Computed values

Q: What does HSE06 ΔSCF on r²SCAN+rVV10 geometries give for a surface Ga atom (bonded to 4 O, and to N of the adsorbate; 2.6 Å below the adsorbate-free surface's top heavy atom) beside intact adsorbed N2H4 on amorphous InGaZnO4 with 6.9 OH per nm² (coverage 0.86 per nm²) (remark: its lab check passed, but had no case like this; one small patch, and a learned potential made the glass; the surface is metastable, as it has a lower form; its calibration, in a metal, may not carry over)?
A: The BE(Ga 2p3/2) relative to E_vac of the surface prior to adsorption (single-line experimental calibration) is 1122.15 eV.